compound	space group	case	functional	result
monoclinic ordered W0.5Mo0.5Se2	#8	under 2 GPa pressure	rVV10	lowest zone-centre optic mode frequency (negative when imaginary) 97.18 cm^-1
tetragonal IrLaSi	#129	-	PET-OMat-S (machine-learned potential)	lowest zone-centre optic mode frequency (negative when imaginary) 97.11 cm^-1
NiAs-type TiS	-	-1.2% axial strain in the [1-100] direction	HSE06	lowest zone-centre optic mode frequency (negative when imaginary) 257.0 cm^-1
tetragonal Ti2Hf2C3	#139	-	PBEsol	lowest zone-centre optic mode frequency (negative when imaginary) 182.9 cm^-1; e-ph resistivity at 300 K (I ∥ ab) 44.32 uOhm cm; 300 K lattice-scattering resistivity along c 34.37 uOhm cm; λ 0.296; mean free path le of conduction electrons at 300 K 6.285 nm
monoclinic InAg8Au2Sb	#12	under 10 GPa pressure	PET-MAD-S 1.6 (machine-learned potential)	lowest zone-centre optic mode frequency (negative when imaginary) 55.94 cm^-1
cubic BiSnCu	#216	under 3 GPa pressure	r²SCAN	lowest zone-centre optic mode frequency (negative when imaginary) 86.72 cm^-1
Ca4PBiO	I4mm	-	SevenNet-0 (machine-learned potential)	lowest zone-centre optic mode frequency (negative when imaginary) 59.58 cm^-1
BeZnGe2As4	I-4	+1% uniaxial strain along [110]	r²SCAN	lowest zone-centre optic mode frequency (negative when imaginary) 90.72 cm^-1
hexagonal YGe2	#191	-	PET-OMat-S (machine-learned potential)	lowest zone-centre optic mode frequency (negative when imaginary) 70.50 cm^-1
SrScPd2Al	I-4m2	-	MACE-MPA-0 (machine-learned potential)	lowest zone-centre optic mode frequency (negative when imaginary) 85.68 cm^-1
rhombohedral Pd3PtSr2	#166	+0.8% isotropic strain within the (10-10) plane	PBEsol	lowest zone-centre optic mode frequency (negative when imaginary) 81.75 cm^-1
tetragonal ordered Sc0.5Al0.5N	#123	-1.2% isotropic strain within the (001) plane	r²SCAN	lowest zone-centre optic mode frequency (negative when imaginary) 16.25 cm^-1